## MoNb$_2$CN$_2$ in I4/mmm
r2SCAN+D3(BJ)+SOC results
density of states within about 0.2 eV of the Fermi energy: 0.507 states/eV per atom

## AuCuGa in P3m1
r2SCAN+SOC results
density of states within about 0.2 eV of the Fermi energy: 0.282 states/eV per atom
average Fermi velocity: 9.393 10⁵ m/s

## MgScSi$_2$ in P4/mmm
r2SCAN+D3(BJ)-ATM results
density of states within about 0.2 eV of the Fermi energy: 0.455 states/eV per atom
average Fermi velocity: 6.670 10⁵ m/s

## Lu$_2$RuNi$_3$ in R$\bar{3}$m, -3.6% biaxial strain in the (10-10) plane, other dimensions held
r2SCAN meta-GGA results
density of states within about 0.2 eV of the Fermi energy: 0.801 states/eV per atom
strain energy E$_s$: 46.69 meV atom⁻¹
direction-averaged in-plane stress σ$_{ip}$ (positive for tension): -15.35 GPa

## NbCr$_2$Si in Ama2
r2SCAN meta-GGA results
density of states within about 0.2 eV of the Fermi energy: 0.621 states/eV per atom

## ScIrSn in F-43m
mBEEF results
density of states within about 0.2 eV of the Fermi energy: 1.065 states/eV per atom
average Fermi velocity: 3.502 10⁵ m/s

## HfZr3Hg2 in P4mm
HISS results
density of states within about 0.2 eV of the Fermi energy: 0.517 states/eV per atom
polycrystalline shear modulus in the Voigt-Reuss-Hill approximation: 60.84 GPa
polycrystalline Young's modulus (Hill): 155.8 GPa
elastic modulus C$_{11}$: 191.6 GPa
elastic modulus C$_{12}$: 69.83 GPa
elastic modulus C$_{13}$: 100.8 GPa

## Rh$_2$Ru in Immm, on the lattice of Rh2Ni
r2SCAN meta-GGA results
density of states within about 0.2 eV of the Fermi energy: 0.841 states/eV per atom
average Fermi velocity: 5.421 10⁵ m/s